GGA-PBEsol run on MnAu3 [Fmmm] finished: N(E) within ~0.4 eV of E_F = 0.409 states/eV per atom, max. atomic spin moment m_s = 4.166 Bohr magnetons
r²SCAN run on Cs₁₂Na₄Pb₁₅Sb [Cm] finished: lattice constant a = 14.82 Å, unit cell dimension b = 22.07 Å, c = 9.570 Å
r²SCAN run on (100) IMgSbSe₂ surface [C2/m], 13.2 Å thick finished: electron affinity = 4.52 eV
r²SCAN run on (100) Br₂HK surface [I4/mcm], 7.3 Å thick finished: E_vac − E_VBM = 7.27 eV
r²SCAN run on Y3PtZn3Si2 [P-62m] finished: lattice constant a = 6.875 Å, c = 4.225 Å, ρ = 6.857 g/cm^3, nearest-neighbor distance averaged over all atoms = 2.733 Å, shortest nearest-neighbor distance = 2.672 Å
PET-MAD-S 1.6 (machine-learned potential) run on Mo₂Re₂S₅Te₃ [Pm], neutral vacant Te site (site 1 of 3), 48 atoms per supercell, pure elements as reference (remark: doubtful: it includes the strain energy of another functional's geometry) finished: formation energy = 0.89 eV
optPBE-vdW run on MgHfPt2Bi2 [Fdd2], neutral Hf interstitial, 24-atom cell, from the pure elements (remark: doubtful: it includes the strain energy of another functional's geometry) finished: formation energy = 2.68 eV
DFT-LDA run on CIn₂Ni₆ [P4/mmm], neutral vacant Ni site (13-fold site), 36 atoms per supercell, pure elements as reference (remark: doubtful: it includes the strain energy of another functional's geometry) finished: formation energy = 1.37 eV
rVV10 run on As2Sb2TeSe2 [Pm] finished: As₂Sb₂Te₃–As₂Sb₂Se₃ mixing energy (R3̄m endmembers as reference) = 14.44 meV/atom
GGA-PBEsol run on AgSe₂Y [P4̄2₁m] finished: ΔE_f = -1.23 eV per atom
N12 run on La2Zr2O5Te2 [I4/mmm], (101) surface, 12.2 Å film finished: calculated bandgap energy = 0.87 eV
r²SCAN run on La₂MgOY [P4/mmm] finished: N(E) within ~0.4 eV of E_F = 0.804 states/eV per atom